Calculated properties

Compound, Symmetry, Method, Largest spin moment within a sphere [μB]
Sc6GaAl2, P42/mnm, r2SCAN, 0.17
CuNi2SbO6, P1, r²SCAN+U, 1.55